Within HSE06 (on a learned potential's structures, which DFT didn't relax again where its forces were small, with any size correction from that potential's own relaxations, and in HSE06's lattice), tetragonal CuZn2AlSe4 (I-42m, No. 121) is found to have an E_m(V_Zn) along the lowest-barrier path (HSE06) of 0.97 eV.
Within HSE06 (on a learned potential's structures, which DFT didn't relax again where its forces were small, with any size correction from that potential's own relaxations, and in HSE06's lattice), ZnPSe2S (C2/m) (ion: Zn, by: vacancy, directions: 1) is found to have an E_m(V_Zn) along the lowest-barrier path (HSE06) of 0.20 eV.